First-principles data

| Compound | Space group | Case | Functional | Remark | net magnetization [μ_B/atom] |
|---|---|---|---|---|---|
| RbTiSe2 | C2/c | (001) surface, 8.3 Å film | r2SCAN+rVV10 | - | 0.25 |
| Co2 Pt1 | - | thin (001)-oriented layer, about 11 Å thick, with Rh for the outermost Co | DFT-LDA | - | 1.01 |
| K2 Li3 Na1 Ni2 O4 | C222, no. 21 | - | GGA-PBEsol | - | 0.17 |
| Ca3 Fe1 N3 | Cmcm, no. 63 | (110)-oriented surface, 12.8 Å film | vdW-DF-cx | - | 0.40 |
| Ni2Cu | I41/amd | (001) surface, 5.2 Å film | HISS | doubtful | 0.61 |
| 1T-VSe2 | - | - | rev-vdW-DF2 | - | 0.19 |
| Cr1 N4 Ti3 | R-3m, no. 166 | (11-20)-oriented surface, 7.4 Å film | GGA-PBEsol | doubtful | 0.04 |
| Cr1 Ga2 Ir1 | Fm-3m, no. 225 | (110)-oriented surface, 6.4 Å film | GGA-PBEsol | - | 0.84 |